Computed values

* SrIr3Si2 [P6/mmm, hexagonal]: r²SCAN field gradient Vzz (Ir) 11.6 ×10²¹ V/m², field gradient's asymmetry (Ir) 0.15
* MoCrIr2 [P4/mmm, tetragonal]: r²SCAN field gradient Vzz (Ir) 7.87 ×10²¹ V/m², field gradient's asymmetry (Ir) 0.00, quadrupole coupling size (Ir) 155 MHz, highest NQR line (Ir) 77.7 MHz
* Pd5Pt5Au2 [P-1, triclinic]: r²SCAN field gradient Vzz (Au) -1.66 ×10²¹ V/m², field gradient's asymmetry (Au) 0.83, quadrupole coupling size (Au) 22.0 MHz, highest NQR line (Au) 12.2 MHz
* CaPt4Ge2 [P42/mnm, tetragonal]: r²SCAN field gradient Vzz (Pt) -8.42 ×10²¹ V/m², field gradient's asymmetry (Pt) 0.61
* SrIrSb2 [Cmcm]: r2SCAN+rVV10 field gradient Vzz (Ir) -8.44 ×10²¹ V/m², field gradient's asymmetry (Ir) 0.17
* Sc2Ir3Si [P63/mmc, hexagonal]: r²SCAN field gradient Vzz (Ir) -26.3 ×10²¹ V/m², field gradient's asymmetry (Ir) 0.79
* Sr8PtAg2 [C2/m, monoclinic]: r²SCAN field gradient Vzz (Pt) -6.18 ×10²¹ V/m², field gradient's asymmetry (Pt) 0.68
* Ni9Pt2Cu [P4/mmm, tetragonal]: r²SCAN field gradient Vzz (Pt) 0.60 ×10²¹ V/m², field gradient's asymmetry (Pt) 0.00
* RhPtAl [Pnma, orthorhombic]: r²SCAN field gradient Vzz (Pt) 7.77 ×10²¹ V/m², field gradient's asymmetry (Pt) 0.55
* AuSb [P63/mmc]: r²SCAN field gradient Vzz (Au) -5.67 ×10²¹ V/m², field gradient's asymmetry (Au) 0.00, quadrupole coupling size (Au) 75.0 MHz, highest NQR line (Au) 37.5 MHz
* YSc2AuC [P4/mmm, tetragonal]: r²SCAN field gradient Vzz (Au) -29.2 ×10²¹ V/m², field gradient's asymmetry (Au) 0.00, quadrupole coupling size (Au) 386 MHz, highest NQR line (Au) 193 MHz
* HgVO3 [P-1]: r2SCAN+rVV10 field gradient Vzz (Hg) -54.4 ×10²¹ V/m², field gradient's asymmetry (Hg) 0.17, quadrupole coupling size (Hg) 509 MHz, highest NQR line (Hg) 256 MHz
* BaPt2Au4 [I4/mmm, tetragonal]: r²SCAN field gradient Vzz (Ba) 0.33 ×10²¹ V/m², quadrupole coupling size (Ba) 1.91 MHz, highest NQR line (Ba) 0.954 MHz, field gradient Vzz (Pt) -11.8 ×10²¹ V/m², field gradient's asymmetry (Pt) 0.00
* IrCu5Zn6 [Cmmm]: r²SCAN field gradient Vzz (Ir) -4.87 ×10²¹ V/m², field gradient's asymmetry (Ir) 0.04, quadrupole coupling size (Ir) 96.2 MHz, highest NQR line (Ir) 48.1 MHz
* PtZnSi [Pnma, orthorhombic]: r²SCAN field gradient Vzz (Pt) -18.9 ×10²¹ V/m², field gradient's asymmetry (Pt) 1
* AuInSnS3 [Cmcm]: r²SCAN field gradient Vzz (Au) -43.3 ×10²¹ V/m², field gradient's asymmetry (Au) 0.01, quadrupole coupling size (Au) 573 MHz, highest NQR line (Au) 286 MHz
* MnFePt2 [P4/mmm]: r²SCAN field gradient Vzz (Pt) 12.1 ×10²¹ V/m², field gradient's asymmetry (Pt) 0.09
* La4CoAu2 [C2/m, monoclinic]: r²SCAN field gradient Vzz (Au) 12.1 ×10²¹ V/m², field gradient's asymmetry (Au) 0.48
* CaZrIr4Si4 [P4/mmm, tetragonal]: r²SCAN field gradient Vzz (Ir) -2.06 ×10²¹ V/m², field gradient's asymmetry (Ir) 1, quadrupole coupling size (Ir) 40.7 MHz, highest NQR line (Ir) 23.5 MHz
* PbGdAuTe3 [Cmcm, orthorhombic]: r2SCAN+rVV10 field gradient Vzz (Au) 5.85 ×10²¹ V/m², field gradient's asymmetry (Au) 0.75, quadrupole coupling size (Au) 77.4 MHz, highest NQR line (Au) 42.1 MHz
* AuSb3 [R-3m, rhombohedral]: r2SCAN+rVV10 field gradient Vzz (Au) 2.95 ×10²¹ V/m², field gradient's asymmetry (Au) 0.00, quadrupole coupling size (Au) 39.0 MHz, highest NQR line (Au) 19.5 MHz
* Y8SeS3 [R-3m, rhombohedral]: r2SCAN+rVV10 field gradient Vzz (Se) 2.14 ×10²¹ V/m², field gradient Vzz (S) 0.75 ×10²¹ V/m², field gradient's asymmetry (S) 0.72, quadrupole coupling size (S) 1.25 MHz, highest NQR line (S) 0.676 MHz
* SrMg2Pt4Ge4 [I-42m, tetragonal]: r²SCAN field gradient Vzz (Pt) -9.15 ×10²¹ V/m², field gradient's asymmetry (Pt) 0.31
* HfNiIr [Cmcm]: r²SCAN field gradient Vzz (Hf) -6.59 ×10²¹ V/m², quadrupole coupling size (Hf) 537 MHz, highest NQR line (Hf) 104 MHz